DFT results

Task: estimate the HSE06 ΔSCF on r2SCAN+rVV10 geometries result for a surface O atom (bonded to Si, and to Ga of the adsorbate; 0.4 Å below the adsorbate-free surface's top heavy atom) beside the adsorbed product of the step O-GaMe2* + NH3 → O-GaMe(NH2)* + CH4 (earlier: GaMe3 binds at O-H and loses Me as CH4) on hydroxylated α-cristobalite SiO₂(101) (single silanols, 4.9 OH/nm²) (adsorbed at a surface density of 0.61 × 10¹⁴ per cm²) (remark: its lab check passed, but had no case like this; the product may have lower forms).
Answer: O 1s binding energy (referenced to the vacuum level of the adsorbate-free surface, calibrated to one measured line) 536.88 eV and ΔBE(O 1s) vs. the substrate peak -1.07 eV

Task: estimate the r2SCAN ΔSCF on r2SCAN+rVV10 geometries result for a surface O atom (bonded to Hf, and to O of the adsorbate; 0.3 Å above the adsorbate-free surface's top heavy atom) beside intact adsorbed O3 on bare m-HfO₂(001) surface (adsorbed at a surface density of 0.95 × 10¹⁴ per cm²) (remark: its lab check passed, but had no case like this; the surface is metastable, as it has a lower form; at best metastable, as a reacted form is lower; a bond of the surface opens; less sure, as electrons probably drifted into a level that the hole pulls down).
Answer: O 1s binding energy (referenced to the vacuum level of the adsorbate-free surface, calibrated to one measured line) 537.31 eV, ΔBE(O 1s) vs. the substrate peak 1.27 eV and final-state contribution to the O 1s core-level shift relative to the substrate peak 0.16 eV